DFT results

1. a-HfO2 between two TiN(001) contacts (5.2 extra O/nm²), F on N's site (in the electrode's outer plane; nearest its centre are F at 0.0 Å, Ti at 2.2 Å and Ti at 2.2 Å) in a stack: PBEsol on r2SCAN geometries (remark: atoms' shifts narrowly missed their lab check; one small model of the interface; the stack has a lower, rebuilt form; includes a wider rearrangement of the stack; atoms move off their sites) initial-state Hf 4f binding-energy shift caused by the defect (one atom 3.0 Å from the defect's centre) 0.10 eV, initial-state O 1s binding-energy shift caused by the defect (one atom 3.1 Å from the defect's centre) 0.25 eV